Calculated properties

At the DFT-HSE06 level, substitutional Pd on the Hf site (PdHf) in m-HfO₂ (charge +2, spin 1, about C1 symmetry, nucleus: O with 3 Hf at 2.16 to 2.22 Å, 2.61 Å from the atom with the most spin) shows an isotropic ¹⁷O hyperfine constant A_iso of -24.6 MHz, an anisotropic part b of the ¹⁷O hyperfine interaction (A∥ = a_iso + 2b) of -60.4 MHz, a ¹⁷O quadrupole coupling constant of -13.1 MHz, a nuclear quadrupole coupling asymmetry η of 0.03, a spin-up minus spin-down electron count in the atom's Voronoi cell of 0.785 electrons and a local s-channel spin population (PAW-sphere projection) of 0.012 electrons.
At the r2SCAN on HSE06 geometries level, Rh in an interstitial position (Rhᵢ) in corundum (Al₂O₃) (charge 0, spin 1/2, about C1 symmetry, nucleus: O with 3 Al at 1.82 to 1.93 Å and 1 Rh at 2.03 Å, 2.03 Å from the atom with the most spin) (remark: in a test radical the isotropic part was over 25% off the all-electron value) shows an isotropic ¹⁷O hyperfine constant A_iso of -33.6 MHz and an anisotropic part b of the ¹⁷O hyperfine interaction (A∥ = a_iso + 2b) of -11.0 MHz.
At the PBEsol on HSE06 geometries level, N on O's site next to W on Hf's site in HfZrO4 [Pc] (polar orthorhombic phase, Hf and Zr in alternate (001) planes, charge 0, spin 1/2, on the O site with 2 Hf and 1 Zr at a mean 2.11 Å, about C1 symmetry, nucleus: O with 1 W at 1.99 Å and 2 Zr at 2.06 to 2.20 Å, 1.99 Å from the atom with the most spin) shows an isotropic ¹⁷O hyperfine constant A_iso of 1.52 MHz, an anisotropic part b of the ¹⁷O hyperfine interaction (A∥ = a_iso + 2b) of -5.44 MHz, a ¹⁷O quadrupole coupling constant of -3.01 MHz and a spin-up minus spin-down electron count in the atom's Voronoi cell of 0.055 electrons.